First-principles data

An O atom (bonded to 1 In, 1 Ga and 1 Zn; to 2 In, 1 Ga and 1 Zn without the defect; 3.44 Å from the defect) at interstitial H (charge -1; as a hydroxyl; nearest metals Zn at 2.6 Å, Ga at 2.7 Å, In at 2.7 Å, Zn at 2.8 Å and Ga at 2.8 Å) in amorphous form of InGaZnO4 was studied in r2SCAN (remark: such values missed their lab check; a learned potential made the glass; metals trap two of the electrons, and in HSE06 such forms are almost never as stable as charge +1), where its C_Q(¹⁷O) equals 4.41 MHz and its quadrupole asymmetry parameter η equals 0.30.